DFT results

Task: estimate the HISS result for hydrogen interstitial defect in a-Ga-Zn-O, Ga/Zn = 2/1 (model 3 (168 atoms/cell)) (remark: a learned potential made the glass; not checked against measurements).
Answer: transition level below conduction band (+1/-1, between each charge's most stable site, counting only the hydride at -1) 0.01 eV and transition level below conduction band (+1/-1, between each charge's most stable site) 0.11 eV